{"compound": "Ti2Si5C7", "space_group": "R3m", "system": "N_{C} center (site 6 of 7), 3.57% N", "method": "DFT (PBEsol)", "remark": "doubtful", "net spin magnetisation per cell [μB]": 0.224, "maximum local spin moment [μB]": 0.017}
{"compound": "intermetallic TiBi", "space_group": "P4/nmm", "system": "2D sheet, 2 layers", "method": "rev-vdW-DF2", "density of states N(E) averaged over approximately EF ± 0.2 eV [states/eV per atom]": 0.818}
{"compound": "orthorhombic ruthenium diboride", "system": "Si_{Ru} center, 6.25% Si", "method": "r2SCAN meta-GGA", "cell parameter a [Å]": 2.870, "lattice parameter b [Å]": 4.644, "cell parameter along the c axis [Å]": 4.019, "mean dopant–neighbour distance over the 8 closest atoms [Å]": 2.159, "ΔV_atom/V_atom [%]": -0.386}
{"compound": "Pb7SeTe6", "space_group": "I4/mmm", "method": "SOGGA11-X", "calculated largest spacing between adjacent energy levels near the Fermi level [eV]": 2.416, "calculated energy separation between the highest filled and lowest empty states [eV]": 2.416}
{"compound": "ScCuSnSe2Te", "space_group": "Cmcm", "system": "(010) facet, 13.4 Å film", "method": "HSE06 hybrid DFT", "remark": "doubtful: it includes the strain energy of another functional's geometry", "surface energy [J m-2]": 0.1}
{"compound": "intermetallic RhPt2Ga2", "space_group": "P-3m1", "method": "DFT (PBEsol)", "lowest zone-center optical phonon frequency (negative if imaginary) [cm⁻¹]": 97.04}
{"compound": "lithium uranium telluride (Li2UTe3)", "space_group": "C2/m", "method": "SOGGA", "magnetization M [μ_B/atom]": 0.3}
{"compound": "alpha-molybdenum diboride", "system": "Ta_{Mo} center, 1 in 8", "method": "LDA (VWN)", "density of states N(E) averaged over approximately EF ± 0.4 eV [states/eV per atom]": 0.476}
{"compound": "TiSi3TaC5", "space_group": "P3m1", "system": "B substituting for C (site 2 of 5), 1 in 20", "method": "PET-MAD-S 1.6 (machine-learned potential)", "energy of substitution [eV]": 1.5}
{"compound": "ordered Mg0.5Hg0.5S", "space_group": "Cm", "method": "DFT (PBEsol)", "electron effective mass [m_e]": 0.16}
{"compound": "intermetallic La2NiPdZn", "space_group": "Cm", "method": "HSE06 hybrid DFT", "calculated bandgap [eV]": 0.0}
{"compound": "SnTaVS6", "space_group": "Cm", "system": "sheet, 1 layer", "method": "r2SCAN+D3(BJ)", "magnetization M [μ_B/atom]": 0.2}
{"compound": "Mn2Ga3", "space_group": "P4/m", "system": "(110) surface, 8.5 Å film", "method": "DFT (PBEsol)", "surface energy [J m-2]": 1.8}
{"compound": "Mn3Ga2Al2", "system": "(100) film, about 8 Å thick (on the ordered crystal's own axes), with Sn for the outermost Al", "method": "DFT (PBEsol)", "mean nearest-neighbour (NN) spacing [Å]": 2.538, "vertical height h between the lowest and highest atoms [Å]": 7.239, "distance from a substituted site to the nearest host atom in the film [Å]": 2.717}
{"compound": "B2AsP", "space_group": "P-4m2", "system": "neutral B vacancy, 32-atom cell, from the pure elements", "method": "r2SCAN+rVV10", "remark": "doubtful: it includes the strain energy of another functional's geometry", "formation energy E_f [eV]": 3.4}
{"compound": "intermetallic IrSn2", "space_group": "Fm-3m", "system": "Pt_{Ir} center, 1 in 8", "method": "DFT (PBEsol)", "energy of substitution [eV]": -0.7}
{"compound": "BaGe2", "space_group": "Pnma", "system": "Bi substituting for Ge (site 1 of 3), 1 in 32", "method": "HSE06 hybrid DFT", "remark": "doubtful: it includes the strain energy of another functional's geometry", "energy of substitution [eV]": 0.5}
{"compound": "Mn2CoPtNi2Al2", "space_group": "P-4m2", "system": "neutral Al_{Pt} center, 32-atom cell, from the pure elements", "method": "MACE-MPA-0 (machine-learned potential)", "formation energy E_f [eV]": 1.1}
{"compound": "stannic oxide (SnO2)", "space_group": "Pnma", "lab value": "SnO2 (tetragonal, P42/mnm): formation enthalpy = -577.63 kJ/mol (298 K)", "method": "r2SCAN+D3(BJ)", "enthalpy of formation [eV/atom]": -1.8}
{"compound": "Sc4FeZn3", "space_group": "P4/mmm", "system": "(110) surface, 6.8 Å film", "method": "DFT (PBEsol)", "magnetization M [μ_B/atom]": 0.1}
{"compound": "intermetallic MnNi2Ga3", "space_group": "P4/mmm", "system": "(110) facet, 7.7 Å film", "method": "HSE06 hybrid DFT", "calculated bandgap [eV]": 0.0}
{"compound": "BaAgAsTe3", "space_group": "P2_1/m", "system": "(110) facet, 3.9 Å film", "method": "TM", "ionization potential [eV]": 4.8}
{"compound": "manganese aluminum telluride (MnAlTe4)", "space_group": "P2/m", "method": "mBEEF", "density of states N(E) averaged over approximately EF ± 0.2 eV [states/eV per atom]": 0.452, "DOS spin polarization near EF [%]": 21.34, "maximum local spin moment [μB]": 3.555}
{"compound": "intermetallic SrAu5Zn", "space_group": "I-4m2", "system": "(100) facet, 10.7 Å film", "method": "DFT (PBEsol)", "surface energy [J m-2]": 1.0}
{"compound": "Ca2Ir4NiP3", "space_group": "P-4m2", "system": "Mn substituting for Ir (site 3 of 3), 1 in 12", "method": "DFT (PBEsol)", "remark": "doubtful: it relaxed to a cell whose proportions differ from the given one's by over 8%", "density of states N(E) averaged over approximately EF ± 0.4 eV [states/eV per atom]": 0.563, "DOS spin polarization near EF [%]": -0.93, "net spin magnetisation per cell [μB]": 1.964, "maximum local spin moment [μB]": 1.616}
{"compound": "orthorhombic calcium titanium oxide", "system": "Cu_{Ca} center, 1 in 8", "method": "HSE06 hybrid DFT", "calculated energy separation between the highest filled and lowest empty states [eV]": 3.143, "net spin magnetisation per cell [μB]": 1, "maximum local spin moment [μB]": 0.762}
{"compound": "intermetallic Ir3Cu", "space_group": "P4/mmm", "system": "Rh_{Ir} center (next to 12 Ir), 4.17% Rh", "method": "r2SCAN meta-GGA", "density of states N(E) averaged over approximately EF ± 0.4 eV [states/eV per atom]": 0.792}
{"compound": "CsCl-type ScPt", "system": "(110) facet, 6.9 Å film", "method": "r2SCAN+SOC", "density of states N(E) averaged over approximately EF ± 0.2 eV [states/eV per atom]": 0.614}
{"compound": "IrRhCo10Ni2", "space_group": "Pm", "method": "SevenNet-l3i5 (machine-learned potential)", "G_VRH [GPa]": 75.90, "aggregate Young's modulus Y (VRH) [GPa]": 201.9, "maximum zone-centre phonon frequency ω_max of the modelled cell [cm⁻¹]": 314.9, "energy relative to the composition-weighted average of RhCo5Ni and IrCo5Ni in their R3m forms [meV atom⁻¹]": -6.076, "ν_VRH": 0.330, "aggregate compressional wave velocity VP [km/s]": 5.400}
{"compound": "Hf", "space_group": "Im-3m", "lab value": "a = 3.61 Å (β, bcc), density = 12.61 g/cm³ (bcc, 2273 K)", "method": "r2SCAN meta-GGA", "cell parameter a [Å]": 3.535, "mass per unit volume [g/cm^3]": 13.42, "mean nearest-neighbour (NN) spacing [Å]": 3.061, "mean nearest-neighbour (NN) distance of hafnium for a coordination number of 8 [Å]": 3.061}
{"compound": "intermetallic V3PdCu", "space_group": "I4mm", "method": "r2SCAN+SOC", "volume per atom [A^3/atom]": 13}
{"compound": "KNaPH", "space_group": "P3m1", "system": "(11-20) surface, 9.9 Å film", "method": "HISS", "calculated bandgap [eV]": 1.6}